First-principles data

Q: What does r²SCAN on HSE06 geometries give for the Ta_Zr-Oᵢ complex in baddeleyite (ZrO₂) (charge 0, spin 1/2, about C1 symmetry, nucleus: Zr with 7 O at 2.06 to 2.30 Å, 3.12 Å from the atom with the most spin) (remark: this charge is never the stable one; the sign means little, as η is near 1)?
A: The CQ(⁹¹Zr) is 22.4 MHz.